{"compound": "W2Mo2Se7Te", "space_group": "P3m1", "system": "Va_W× center (site 2 of 2), 36-atom cell", "method": "r2SCAN+D3(BJ)-ATM", "computed occupied-unoccupied gap [eV]": 0.000}
{"compound": "In3GaPAs3", "space_group": "R3m", "system": "In_P× center, 32-atom cell", "method": "DFT-LDA", "remark": "doubtful: the moment doesn't fit the electron count, so bands are partly filled on this k-mesh", "computed occupied-unoccupied gap [eV]": 0.000}
{"compound": "In3Al3AsSb5", "space_group": "Pmm2", "system": "Sn_In center (site 3 of 3), 1 in 6", "method": "DFT (PBEsol)", "computed occupied-unoccupied gap [eV]": 0.000}
{"compound": "Al2B3N4P", "space_group": "Cm", "method": "hybrid DFT (HSE06)", "computed occupied-unoccupied gap [eV]": 1.055}
{"compound": "TiSi6C7", "space_group": "R3m", "system": "B_C center (site 3 of 7), 14.3% B", "method": "DFT (PBEsol)", "computed occupied-unoccupied gap [eV]": 0.000}
{"compound": "MnSe", "space_group": "P-3m1", "system": "neutral Mn vacancy, 36-atom cell", "method": "DFT-LDA", "remark": "doubtful: the moment doesn't fit the electron count, so bands are partly filled on this k-mesh", "computed occupied-unoccupied gap [eV]": 0.000}
{"compound": "W2SSeTe2", "space_group": "P3m1", "system": "As_S center, 1 in 4", "method": "rev-vdW-DF2", "remark": "doubtful: the moment doesn't fit the electron count, so bands are partly filled on this k-mesh", "computed occupied-unoccupied gap [eV]": 0.000}
{"compound": "PdTa2Se5", "system": "neutral Pd-on-Se antisite (next to 3 Ta) in a sheet, 32-atom cell", "method": "hybrid DFT (HSE06)", "computed occupied-unoccupied gap [eV]": 0.195}
{"compound": "Ge2SiN4", "space_group": "R3m", "system": "C_N center (site 4 of 4), 12.5% C", "method": "hybrid DFT (HSE06)", "computed occupied-unoccupied gap [eV]": 0.000}
{"compound": "HfTe3", "system": "neutral Te vacancy (next to 4 Hf) in a sheet, 32-atom cell", "method": "DFT (PBEsol)", "computed occupied-unoccupied gap [eV]": 0.000}
{"compound": "WMoS2Te2", "space_group": "P3m1", "system": "Va_W× center, 24-atom cell", "method": "rev-vdW-DF2", "computed occupied-unoccupied gap [eV]": 0.000}
{"compound": "SnSi6C", "space_group": "P1", "method": "DFT (PBEsol)", "computed occupied-unoccupied gap [eV]": 0.000}
{"compound": "β-Si3N4", "system": "N_i× center, 28-atom cell", "method": "PBE0@PBE", "computed occupied-unoccupied gap [eV]": 2.977, "net spin magnetic moment per cell [μ_B]": 1, "max. atomic spin moment m_s [μ_B]": 0.162}
{"compound": "CdZnSeTe", "space_group": "R3m", "method": "revPBE", "computed occupied-unoccupied gap [eV]": 0.065}
{"compound": "Y2InN3", "space_group": "I4/mmm", "system": "Va_N× center (next to 1 In and 5 Y), 30-atom cell", "method": "DFT (PBEsol)", "computed occupied-unoccupied gap [eV]": 0.000}
{"compound": "PbSn4Te5", "space_group": "I4/mmm", "system": "Sb_Sn center (site 2 of 2), 12.5% Sb", "method": "hybrid DFT (HSE06)", "computed occupied-unoccupied gap [eV]": 0.000}
{"compound": "CdSiN2", "space_group": "R3m", "system": "O_N center (4-fold site), 1 in 14", "method": "DFT (PBE)", "computed occupied-unoccupied gap [eV]": 0.000}
{"compound": "Sb4Se3Te3", "space_group": "Pm", "system": "Cl_Se center (site 1 of 3), 8.33% Cl", "method": "rev-vdW-DF2", "computed occupied-unoccupied gap [eV]": 0.000}
{"compound": "InGa3Te2Se2", "space_group": "P3m1", "system": "Sn_Ga center (next to 1 Ga and 3 Se), 1 in 12", "method": "revPBE+D3(BJ)", "computed occupied-unoccupied gap [eV]": 0.000}
{"compound": "In3Al2P2As3", "space_group": "Cm", "system": "Ge_In center (next to 1 As and 3 P), 1 in 9", "method": "SCAN", "computed occupied-unoccupied gap [eV]": 0.000}
{"compound": "Cd5S3Se2", "space_group": "R3m", "system": "Cl_S center (site 1 of 3), 16.7% Cl", "method": "PBE+D2", "computed occupied-unoccupied gap [eV]": 0.000}
{"compound": "Pb3Se2Te", "space_group": "Immm", "system": "Va_Te× center, 30-atom cell", "method": "DFT (PBEsol)", "computed occupied-unoccupied gap [eV]": 0.194}
{"compound": "InGaAl2P4", "space_group": "Pm", "system": "Ge_P center (next to 1 Al, 2 Ga and 1 In), 25% Ge", "method": "DFT (PBE)", "computed occupied-unoccupied gap [eV]": 0.000}
{"compound": "laitakarite (Bi4Se3)", "method": "PBE+D3", "computed occupied-unoccupied gap [eV]": 0.034}
{"compound": "Hg3Zn3S4Se2", "space_group": "P3m1", "system": "Cl_Se center (next to 4 Hg), 1 in 6", "method": "DFT-LDA", "computed occupied-unoccupied gap [eV]": 0.000}
{"compound": "SnSSe", "space_group": "P-3m1", "system": "Ta_Sn center, under -0.8% of biaxial strain in the (0001) plane (on the ordered crystal's own axes), 25% Ta", "method": "hybrid DFT (HSE06)", "computed occupied-unoccupied gap [eV]": 0.000}
{"compound": "InP", "system": "Pb_In center, 1 in 27", "method": "RPBE", "computed occupied-unoccupied gap [eV]": 0.000}
{"compound": "Ga2AlAs2Sb", "space_group": "P3m1", "system": "neutral Al-on-As antisite (next to 4 Ga), 24-atom cell", "method": "DFT-LDA", "computed occupied-unoccupied gap [eV]": 0.000}
{"compound": "Al2NP", "space_group": "R3m", "system": "Si substituting for Al (4-fold site), 25% Si", "method": "r2SCAN+D4", "computed occupied-unoccupied gap [eV]": 0.000}
{"compound": "WMoTe4", "space_group": "P-3m1", "system": "Bi substituting for Mo, 25% Bi", "method": "hybrid DFT (HSE06)", "computed occupied-unoccupied gap [eV]": 0.000}
{"compound": "H2InCrO4", "space_group": "Pm", "system": "Va_In× center, 32-atom cell", "method": "DFT (PBE)", "computed occupied-unoccupied gap [eV]": 0.230}
{"compound": "Ga3Al3As5Sb", "space_group": "P3m1", "method": "DFT (r2SCAN)", "computed occupied-unoccupied gap [eV]": 0.035}